## tetragonal BaBiSe$_{2}$F in P4/nmm, uniaxial strain ∥ [110]: +1%
DFT-LDA results
theoretical lowest direct bandgap: 0.596 eV

## Mg2Cd4Se4TeS in Cm
HSE06 hybrid DFT results
theoretical lowest direct bandgap: 2.010 eV
directional harmonic mean hole mass ⟨1/m$_{h}$*⟩⁻¹: 0.396 mₑ